formula	symmetry	case	method	net spin magnetisation per cell [μ_B]	largest atomic spin magnetic moment [μ_B]
La2Si2O7 (lanthanum disilicate)	P21/m, no. 11	substitutional bismuth on the silicon site (Bi_Si) (site 2 of 2), with 25% bismuth	r²SCAN	1	0.290